DFT results

SrY2F8 [#123], fluorine-site chlorine (Cl_F), 1 in 24 / DFT-PBEsol / substitution energy: 2.55 eV
Zr2TaGe6 [#21], (001) surface plane, 13.9 Å film / HISS / electronic density of states near the Fermi level (within about 0.2 eV): 0.372 states/eV per atom
SrCaZnPAs [#36] / DFT-HSE06 / calculated largest gap near E_F: 1.446 eV / calculated HOMO-LUMO gap: 1.446 eV
YCu2Si2 [I4/mmm], (100) surface, 3.9 Å film / DFT-r2SCAN / electronic density of states near the Fermi level (within about 0.2 eV): 0.333 states/eV per atom
CaOCl [C2/m], sheet, 3 layers / rVV10 / cleaving energy: 0.26 J m-2
Y2PdGa [#123], (110) surface plane, 7.4 Å film / DFT-HSE06 (remark: doubtful: it includes the strain energy of another functional's geometry) / γ_surf: 1.15 J m-2
BaInTaO5, film, in (110) orientation,, about 11 Å thick (on the ordered crystal's own axes), with Ca for the outermost Ba / HISS / VBM depth below vacuum: 8.03 eV
Ca3Pt2Ni7 [#166], neutral vacant calcium site (Vac_Ca) (16-fold site), 36-atom cell / DFT-HSE06 (remark: doubtful) / total spin magnetic moment of the cell: 14.24 Bohr magnetons
In3AlN4 [#156], aluminum-site tin (Sn_Al) (site 2 of 2), 25% Sn / DFT (LDA) (remark: doubtful) / total spin magnetic moment of the cell: 0.000 Bohr magnetons / maximum site-projected spin moment: 0.000 Bohr magnetons
InGaAl10N10As2 [#1] / TM (remark: doubtful: it includes the strain energy of another functional's geometry) / formation enthalpy: -0.89 eV per atom
Pt2Pd8Bi [#12], (100) surface plane, 13.8 Å film / DFT (LDA) / E_vac − E_F: 5.44 eV
Pd4SiP [I41/amd], (110) surface, 4.0 Å film / MS-PBEl (remark: doubtful: it includes the strain energy of another functional's geometry) / γ_surf: 1.04 J m-2
BaSr2Pd [#63], (001) surface plane, 5.2 Å film / DFT-r2SCAN / mean NN distance: 3.143 Å / z_max − z_min of the slab's atomic positions: 3.790 Å / minimum interatomic distance: 3.095 Å
AsS2 [#4], sulfur-site gallium (Ga_S) (site 3 of 8), 1 in 16 / DFT (LDA) / total spin magnetic moment of the cell: 0.969 Bohr magnetons / maximum site-projected spin moment: 0.078 Bohr magnetons
BaGe2 [#212] / MS0 (remark: doubtful: it includes the strain energy of another functional's geometry) / formation enthalpy: -0.54 eV per atom
Cd3Hg3Zn2Se8 [#35], neutral vacant selenium site (Vac_Se) (next to 3 Hg and 1 Zn), 32-atom cell / evGW0@r²SCAN / calculated largest gap near E_F: 1.273 eV / calculated HOMO-LUMO gap: 1.273 eV
GaAl4N5 [Cm], neutral N-on-Al antisite (site 1 of 4), 50-atom cell / DFT-r2SCAN / calculated HOMO-LUMO gap: 0.716 eV
CdHgSSe [#156] / SG4 / bulk modulus: 55 GPa
LaIrGe [#198] / MS-PBEl (remark: doubtful: it includes the strain energy of another functional's geometry) / formation enthalpy: -0.86 eV per atom
PdTa2S4Se2 [#12] / r²SCAN+D3(BJ) / volume per atom: 20.2 Å^3/atom
HfSeHBr [R3m], sheet, 1 layer / HSE06+D3(BJ) (remark: doubtful) / conduction band minimum below the vacuum level: 3.65 eV
In2Ga3PAs4 [#8], indium-site tin (Sn_In) (next to 3 As and 1 P), 1 in 6 / PET-OMat-S (machine-learned potential) / substitution energy: 0.52 eV
CrMnIrSi [F-43m], (110) surface, 8.2 Å film / SevenNet-0 (machine-learned potential) / γ_surf: 1.47 J m-2
Mg2InBi [#59], indium-site mercury (Hg_In), 1 in 8 / r²SCAN+SOC (remark: doubtful: it includes the strain energy of another functional's geometry) / substitution energy: -0.32 eV